DFT results

| formula | space group | case | functional | result |
|---|---|---|---|---|
| NbNi2 | Cmcm | - | MACE-MPA-0 (machine-learned potential) | K_0 168 GPa |
| KLaSTe | R3m | - | PET-MAD-S 1.6 (machine-learned potential) | polycrystalline shear modulus in the Voigt-Reuss-Hill approximation 19.86 GPa; VRH-averaged elastic modulus E 49.38 GPa; elastic stiffness coefficient c11 65.05 GPa; elastic stiffness coefficient c12 19.51 GPa; elastic stiffness coefficient c13 19.33 GPa; elastic stiffness coefficient c33 45.86 GPa |
| Nb3VGa2C2 | P3m1 | - | HSE06 | electronic density of states near the Fermi level (within about 0.2 eV) 0.382 states/eV per atom |
| InBN2 | P-4m2 | -1.5% uniaxial strain along [001] | MS2 | elastic strain energy 2.296 meV atom⁻¹; stress along the uniaxial loading direction (positive for tension) -4.916 GPa |